Computed values

With vdW-DF-cx, we obtain for the (001) surface of SiSn (P4322) (5.9 Å film, hydrogen-capped) a conduction band minimum below the vacuum level of 3.29 eV. With r2SCAN meta-GGA, we obtain for Ag3In (Pmmn) a unit-cell edge length a of 4.770 Å, a lattice parameter b of 5.970 Å, a unit cell dimension c of 5.166 Å, a crystallographic density Dx of 9.896 g/cm3, an avg. NN distance rNN of 2.936 Å and a shortest interatomic contact of 2.930 Å. With vdW-DF-cx, we obtain for a film with its surfaces parallel to the (100) planes of AlMo (thickness ≈ 8 Å, Ti substituted for the outermost Al) a computed energy band gap of 0.00 eV. Calculations on the (100) facet of tetragonal SnNi3 (No. 139) (slab thickness = 3.8 Å) with r2SCAN+rVV10 (remark: doubtful: the average over energy may be far from the value at the Fermi level itself, and can even change the other way) yield an electronic density of states near the Fermi level (within about 0.2 eV) of 1.370 states/eV per atom. With r2SCAN meta-GGA, we obtain for tetragonal Ni5Fe2Cr (No. 139) (remark: doubtful: it relaxed to a cell whose proportions differ from the given one's by over 8%) a V/N of 11.4 Å3/atom. Calculations on the (010) facet of orthorhombic GaMnMg2N4 (No. 31) (slab thickness = 11.4 Å) with PET-OMat-S (machine-learned potential) yield a surface energy per unit area of 1.16 J/m². Calculations on tetragonal AlAg3Au4 (No. 123) with HSE06 hybrid DFT (remark: doubtful: it includes the strain energy of another functional's geometry) yield a ΔEf of -0.15 eV atom⁻¹. With EAM (force field), we obtain for L12 FePd3 a V/N of 14.0 Å3/atom. Calculations on an isolated sheet of hexagonal WTe2 (No. 187) (number of layers: 3) with rVV10 yield an electron effective mass m* of 0.32 m0. Calculations on the (110) facet of tetragonal RhWTi2 (No. 123) (slab thickness = 4.4 Å) with HSE06 hybrid DFT yield an E_vac − EF of 4.15 eV. Calculations on a P substitutional on Te in rhombohedral BiYLaTe (No. 160) (1/7 substitution) with optB88-vdW (remark: doubtful: it includes the strain energy of another functional's geometry) yield an energy of substitution of -0.34 eV. With r2SCAN meta-GGA, we obtain for a Ga substitutional on Ti in orthorhombic Ti2ZrN4 (No. 63) (1/12 substitution) a unit-cell edge length a of 2.987 Å, a lattice parameter b of 9.798 Å, a unit cell dimension c of 9.936 Å, an average nearest-neighbor distance at the 6-coordinate dopant site of 2.098 Å and a relative change in volume per atom of 0.096 %. With r2SCAN+rVV10, we obtain for the neutral Cu interstitial in monoclinic TaHf4Se10 (No. 12) (30-atom supercell, elemental reference states) (remark: doubtful: the cells may differ in a second way, such as a distortion that only some of them made, so their differences needn't come from the stated change) a formation energy E_f of 0.42 eV. With DFT (PBEsol), we obtain for monoclinic TiZnAg2Se4 (No. 5) (remark: doubtful) a hole effective mass (harmonic mean over directions) of 0.841 m0. Calculations on a neutral O vacancy (site 2 of 3) in MgNi2O4 (C2/m) (28-atom cell) with DFT (PBEsol) yield an electronic density of states near the Fermi level (within about 0.4 eV) of 0.425 states/eV per atom, a spin polarization P close to the Fermi level of 50.55 %, a cell spin magnetic moment of 7.571 μB and a largest local magnetic moment (spin contribution) of 1.222 μB. With HSE06 hybrid DFT, we obtain for orthorhombic PbBiRu (No. 43) a computed energy band gap of 0.00 eV. With DFT-LDA, we obtain for a Bi substitutional on S in tetragonal Rh2PtS4 (No. 141) (1/16 substitution) (remark: doubtful: it includes the strain energy of another functional's geometry) an energy of substitution of 1.78 eV. With HSE06 hybrid DFT, we obtain for an Y substitutional on La (next to 4 Ag and 8 Si) in orthorhombic AgLa2Si3 (No. 69) (1/8 substitution) an electronic density of states near the Fermi level (within about 0.4 eV) of 0.296 states/eV per atom. With rVV10, we obtain for an isolated sheet of monoclinic ordered Zr0.5Ti0.5I2 (No. 8) (number of layers: 3) an energy of cleavage of 0.34 J/m². With r2SCAN meta-GGA, we obtain for a B substitutional on Be in trigonal Zn3BeTe4 (No. 156) (1/4 substitution) (remark: doubtful: the moment doesn't fit the electron count, so bands are partly filled on this k-mesh) a cell spin magnetic moment of 0.556 μB and a largest local magnetic moment (spin contribution) of 0.163 μB. With r2SCAN meta-GGA, we obtain for the (100) surface of FeRhNi2 (I4/mmm) (7.1 Å film) an E_vac − EF of 4.60 eV. With vdW-DF-C09, we obtain for Ta2VO6 (C2/m) a largest local magnetic moment (spin contribution) of 2.704 μB. Calculations on a Ni substitutional on Rh (next to 1 As, 2 Rh and 5 Sn) in monoclinic Sn3Rh4As (No. 6) (1/16 substitution) with HSE06 hybrid DFT yield an energy of substitution of 0.66 eV. Calculations on the (11-20) facet of hexagonal Ni5Pd (No. 187) (slab thickness = 6.3 Å) with HISS yield a computed energy band gap of 0.00 eV.